rSCAN gives Ge2Si5Sn (space group P-42m) (remark: doubtful: it includes the strain energy of another functional's geometry) an energy of formation of 0.08 eV per atom.

r2SCAN+rVV10 gives Mg4Se5Sn (space group Imm2) (remark: doubtful: it includes the strain energy of another functional's geometry) an energy of formation of -1.16 eV per atom.

r2SCAN+SOC predicts that Cu2I3 (space group Cc) has a density of states within about 0.4 eV of the Fermi level of 0.815 states/eV per atom.

HSE06+BSE predicts that CsF6Rb2Sc (space group Fm-3m) has a binding energy of the lowest direct exciton of 1.997 eV, an energy of the lowest bright exciton of 5.955 eV and a refractive index at 589 nm with excitons of 1.544.

HSE gives a neutral arsenic interstitial in AsFr3 (space group P63/mmc) (periodic cell with 24 atoms) a density of states within about 0.4 eV of the Fermi level of 0.986 states/eV per atom.

r²SCAN predicts that the neutral calcium vacancy (site 2 of 2) in BCa2Ir (space group R3m) (periodic cell with 28 atoms) has a mean outward shift of the defect site's first shell of neighbours of 0.001 Å and a largest shift of a host atom of 0.084 Å.

r2SCAN+D3(BJ) gives strontium orthogermanate (Sr2GeO4) (space group P21/c) (remark: doubtful: it includes the strain energy of another functional's geometry) an energy of formation of -2.80 eV per atom.

SevenNet-0 (machine-learned potential) predicts that the neutral gallium vacancy (site 3 of 6) in As5Ga8Sb3 (space group Pmm2) (supercell size: 32 atoms, reference: pure elements) has a defect formation energy of 2.03 eV.

r²SCAN predicts that molybdenum substituting for niobium in AsNbTe (space group C2/m) (site fraction 1/10) has a lattice constant a of 6.503 Å, a lattice constant b of 12.97 Å, a lattice constant c of 3.671 Å, a mean distance from the doped site to its 9 nearest neighbours of 2.802 Å and a change in volume per atom of -0.346 %.

r2SCAN+SOC gives Ba3Sr(001) (space group Cmcm) (thickness t = 6.8 Å) a work function of 2.36 eV.

SevenNet-0 (machine-learned potential) predicts that Co2Ga3Ni (space group P-3m1) has an elastic constant C44 of 39.42 GPa, a Poisson's ratio (Hill average) of 0.380, a longitudinal speed of sound in a polycrystal of 5.141 km/s, a transverse speed of sound in a polycrystal of 2.261 km/s and an elastic Debye temperature of 331.4 K.

HSE predicts that neutral antisite niobium on the tantalum sublattice (site 2 of 3) in Mo6NbTa5 (space group Immm) (periodic cell with 24 atoms) has a density of states within about 0.4 eV of the Fermi level of 0.643 states/eV per atom.